Computed values

crystal; symmetry; system; functional; remark; result
chd adsorbed on Mo(110) precovered with 2.3 (EtCp) per nm²; -; 1.75 nm² cell, chd: 1,3-cyclohexadiene; optB88-vdW//rev-vdW-DF2; the same calculation in rev-vdW-DF2 missed its lab check on clean surfaces; adsorption energy E_ads (negative = bound) -0.94 eV
α-quartz SiO2(10-10) with 7.6 vicinal silanols per nm²; -; "band of the bend of OH bonded to Si (the lower in wavenumber of 2 such; one mode per cell) at the reacting site after the step O-H* + HfCl4 → O-HfCl3* + HCl, 1.3 nm² cell"; PBEsol; "not checked against measurements; the product may have lower forms"; surface-normal component of the infrared intensity per cell 20 km/mol
surface-fluorinated monoclinic HfO₂(001) bearing 7.6 bridging fluorine atoms per square nanometer; -; "C atom (in C5HF6O2; bonded to O and 2 C; one of 2 alike) of reacted hexafluoroacetylacetone (enol) (split into C5HF6O2 (on Hf) and H (on O)), coverage 0.95 per nm²"; PBEsol ΔSCF on r2SCAN+rVV10 geometries; "not checked against measurements; one of several forms of this termination; the surface is metastable, as it has a lower form; other products may be lower; less sure, as electrons probably drifted into a level that the hole pulls down"; core-level C 1s binding-energy shift (relative to C bonded to O and 2 C in gaseous Hhfac, a mean over 2 such atoms) -1.14 eV
WN (tungsten mononitride); Pm3̄m, cubic; O at an interstitial site (Oᵢ), most stable site, O takes a site of N and pushes that atom out, O next to 4 W, host N displaced off the lattice sites; r2SCAN; -; "nearest O–W separation 2.11 angstrom; off-centre distance of oxygen from the closest ideal nitrogen site (vacated) 0.01 angstrom"
bilayer of SnSSe (S-Sn-Se from the bottom) on SnSSe (Se-Sn-S from the bottom) in AcB CbA stacking; -; sites lettered from the bottom, anions in capitals; rev-vdW-DF2; not checked against measurements; "interlayer shear mode frequency in the rigid-layer approximation 14.8 cm-1; interlayer breathing mode frequency in the rigid-layer approximation 28.9 cm-1"
TaN (tantalum nitride); P6̄2m, hexagonal; vacancy-mediated Bi diffusion, on Ta's site, paired with a vacancy of Ta; r2SCAN; -; "Bader charge on Bi in the most stable configuration 0.70 e; magnetic moment of Bi in the lowest-energy state 0 Bohr magnetons; ΔV_rel (ground state) 3.2 Å³; nearest bismuth-nitrogen separation in the lowest-energy state 2.25 angstrom"
(100) facet of LiF; -; ligand transfer F* + AlCl3 → Cl* + AlFCl2, which hands Cl to a top Li atom (originally bonded to 5 F), 1.18 nm² cell; ωB97M-V//r2SCAN+rVV10; not checked against measurements; "adsorption energy before reaction (negative if bound) -1.82 eV; energy of reaction between the separated reactants and the separated products 0.03 eV; reaction energy to the adsorbed products, referenced to the separated reactants, excluding desorption -1.73 eV; reaction energy of the product desorption step 1.75 eV"
single Pb atom adsorbed on Nb(110); -; -; r2SCAN+rVV10; this method missed its lab check on metal adatoms; adsorption energy relative to the free atom (negative = bound) -3.825 eV